Simulation summary

Within r2SCAN, Sc₂MoO₆ (space group P4₂/mnm) is found to have a highest phonon frequency of 832 cm-1, a mean phonon frequency of 372 cm-1, a Debye temperature of the mean phonon frequency of 713 K, a widest phonon gap of 23 cm-1, a zero point energy of 69.1 meV/atom and an isochoric specific heat at 298 K of 0.601 J/(g K).

Ba3SrSn2 (space group Ibam) was studied in r2SCAN (remark: may be too low, without LO-TO splitting), where its highest phonon frequency equals 141 cm-1.

Heusler Ni₂ZrIn was studied in r2SCAN, where its highest phonon frequency equals 212 cm-1, its mean phonon frequency equals 142 cm-1, its Debye temperature of the mean phonon frequency equals 271 K, its widest phonon gap equals 0 cm-1, its zero point energy equals 26.3 meV/atom and its isochoric specific heat at 298 K equals 0.296 J/(g K).

Al₅As₃S₃ (space group Pmm2) was studied in r2SCAN, where its highest phonon frequency equals 552 cm-1, its highest longitudinal phonon frequency at gamma equals 551 cm-1, its mean phonon frequency equals 258 cm-1, its Debye temperature of the mean phonon frequency equals 495 K, its widest phonon gap equals 40 cm-1 and its zero point energy equals 48.0 meV/atom.

Cs2PtO2 (space group I4/mmm) was studied in r²SCAN+rVV10, where its highest phonon frequency equals 781 cm-1, its mean phonon frequency equals 188 cm-1, its Debye temperature of the mean phonon frequency equals 360 K, its widest phonon gap equals 467 cm-1, its zero point energy equals 34.9 meV/atom and its isochoric specific heat at 298 K equals 0.226 J/(g K).

Zn₃SeS₂ (space group Cc) was studied in r2SCAN, where its highest phonon frequency equals 337 cm-1, its highest longitudinal phonon frequency at gamma equals 337 cm-1, its mean phonon frequency equals 193 cm-1, its Debye temperature of the mean phonon frequency equals 371 K, its widest phonon gap equals 47 cm-1 and its zero point energy equals 36.0 meV/atom.

manganous fluoride (MnF₂) (space group Pbcn) was studied in r²SCAN+U, where its highest phonon frequency equals 499 cm-1, its highest longitudinal phonon frequency at gamma equals 499 cm-1, its mean phonon frequency equals 243 cm-1, its Debye temperature of the mean phonon frequency equals 466 K, its widest phonon gap equals 0 cm-1 and its zero point energy equals 45.2 meV/atom. Experiment gives MnF2 (rutile type, P42/mnm) a Debye temperature of 367 K (derived from elastic constants).